Computed values

β-tin silicon in I41/amd
functional: PBEsol
average DOS within approximately ±0.2 eV of the Fermi level: 0.357 states/eV per atom
avg. Fermi velocity vF: 12.52 10⁵ m/s

ordered In0.5Al0.5P0.5Sb0.5 in P3m1
functional: PBE
average DOS within approximately ±0.2 eV of the Fermi level: 0.081 states/eV per atom

NiPdSi2(010) surface in Pmc21, 11.7 Å film
functional: LDA
average DOS within approximately ±0.2 eV of the Fermi level: 0.468 states/eV per atom

CoNiSi2 in P4/mmm, (110) surface, 5.9 Å film
functional: PBEsol
average DOS within approximately ±0.2 eV of the Fermi level: 0.522 states/eV per atom

E-phase NiTiSi(010) surface, 5.5 Å film
functional: PW91
average DOS within approximately ±0.2 eV of the Fermi level: 1.225 states/eV per atom

TaC, (001) film, about 11 Å thick, with Nb for the outermost Ta
functional: r2SCAN
average DOS within approximately ±0.2 eV of the Fermi level: 0.315 states/eV per atom

YbSi(001) surface in Cmcm, 7.7 Å film
functional: PBEsol
average DOS within approximately ±0.2 eV of the Fermi level: 0.546 states/eV per atom

MnP-type nickel monosilicide(001) surface in Pnma, 8.3 Å film
functional: PBEsol
average DOS within approximately ±0.2 eV of the Fermi level: 0.474 states/eV per atom

hcp Al in P63/mmc
functional: r2SCAN
average DOS within approximately ±0.2 eV of the Fermi level: 0.381 states/eV per atom
avg. Fermi velocity vF: 15.34 10⁵ m/s

In8CuAu(010) surface in C222, 6.0 Å film
functional: PBE
average DOS within approximately ±0.2 eV of the Fermi level: 0.511 states/eV per atom

hafnium monosilicide, (100)-cut slab, about 14 Å thick, with Pd for the outermost Hf
functional: r2SCAN
average DOS within approximately ±0.2 eV of the Fermi level: 0.376 states/eV per atom

Mo in Im-3m, (110) surface, 20.1 Å film
functional: r2SCAN
average DOS within approximately ±0.2 eV of the Fermi level: 0.709 states/eV per atom

HfSeTe in P3m1, 2D form, 3 layers
functional: LDA+SOC
average DOS within approximately ±0.2 eV of the Fermi level: 0.243 states/eV per atom

IrWO4(100) surface in Cmmm, 9.8 Å film
functional: PBE
average DOS within approximately ±0.2 eV of the Fermi level: 0.583 states/eV per atom

face-centered cubic lead(001) surface, 14.8 Å film
functional: PBEsol
remark: doubtful: the k-mesh, or the interpolation on it, may be too coarse
average DOS within approximately ±0.2 eV of the Fermi level: 0.470 states/eV per atom

PtNiSi2 in Pmc21, (010) surface, 17.6 Å film
functional: r2SCAN
average DOS within approximately ±0.2 eV of the Fermi level: 0.408 states/eV per atom

iron(001) surface in Fm-3m, 13.6 Å film
functional: LDA
remark: doubtful
average DOS within approximately ±0.2 eV of the Fermi level: 1.827 states/eV per atom

Cu2LaSi2 in I4/mmm
functional: r2SCAN+rVV10
average DOS within approximately ±0.2 eV of the Fermi level: 0.264 states/eV per atom

MoC in F-43m, (110) surface, 9.9 Å film
functional: PBEsol
average DOS within approximately ±0.2 eV of the Fermi level: 0.599 states/eV per atom

iron diantimonide(001) surface in Pnnm, 4.7 Å film
functional: PBEsol
average DOS within approximately ±0.2 eV of the Fermi level: 0.744 states/eV per atom
spin polarisation of the electronic states near the Fermi level: -47.83 %
maximum spin magnetic moment on a single atom: 1.934 μB

θ-tantalum nitride(11-20) surface in P-6m2, 7.3 Å film
functional: PBEsol
average DOS within approximately ±0.2 eV of the Fermi level: 0.536 states/eV per atom

SnFe3(110) surface in Fm-3m, 4.2 Å film
functional: RPBE
average DOS within approximately ±0.2 eV of the Fermi level: 0.909 states/eV per atom
spin polarisation of the electronic states near the Fermi level: -29.40 %
maximum spin magnetic moment on a single atom: 2.422 μB

La2Sb(100) surface in I4/mmm, 4.7 Å film
functional: PBE
average DOS within approximately ±0.2 eV of the Fermi level: 1.893 states/eV per atom

MoSi2-type Zr2Cu(110) surface, 9.0 Å film
functional: LDA
average DOS within approximately ±0.2 eV of the Fermi level: 1.294 states/eV per atom

PtSn4 in Ccce, (001) surface, 9.6 Å film
functional: LDA
average DOS within approximately ±0.2 eV of the Fermi level: 0.593 states/eV per atom

Pd3Ti2(001) surface in Cmcm, 4.6 Å film
functional: PBE
average DOS within approximately ±0.2 eV of the Fermi level: 0.933 states/eV per atom

TaNbC2 in R-3m, (10-10) surface, 4.5 Å film
functional: PBEsol
average DOS within approximately ±0.2 eV of the Fermi level: 0.486 states/eV per atom

NbMo in Cmmm, (010) surface, 11.5 Å film
functional: PBE
remark: doubtful
average DOS within approximately ±0.2 eV of the Fermi level: 0.860 states/eV per atom

FeCo(110) surface in Pm-3m, 7.7 Å film
functional: PBEsol
remark: doubtful: the cells may differ in a second way, such as a distortion that only some of them made, so their differences needn't come from the stated change
average DOS within approximately ±0.2 eV of the Fermi level: 2.844 states/eV per atom

HfTiCrN3(110) surface in I4mm, 8.6 Å film
functional: PBEsol
average DOS within approximately ±0.2 eV of the Fermi level: 0.253 states/eV per atom
spin polarisation of the electronic states near the Fermi level: -18.80 %
maximum spin magnetic moment on a single atom: 2.590 μB

Al4Ba(100) surface in I4/mmm, 13.7 Å film
functional: PBEsol
remark: doubtful
average DOS within approximately ±0.2 eV of the Fermi level: 0.393 states/eV per atom

SnNi3 in Pmmn
functional: r2SCAN
remark: doubtful
average DOS within approximately ±0.2 eV of the Fermi level: 0.611 states/eV per atom